r²SCAN run on Al_Co substitutional defect at the coincidence-site interface of B20-type CoSi(001) and N-terminated TiN(111), solute on an Co site 0.4 Å from the interface, one per 1.15 nm², 6:15 cell match, 0° rotation, TiN strain 1.5% and -2.4% (remark: not checked against measurements; an idealized interface, with no sites tried inside the TiN; r2SCAN probably overstates its magnetism; may not be fully relaxed; the host has moments that may be an artifact; the interface was relaxed in a higher electronic state) finished: bulk-to-segregation-site energy difference for the solute, substitutional in bulk CoSi as reference (negative = exothermic segregation) = -1.92 eV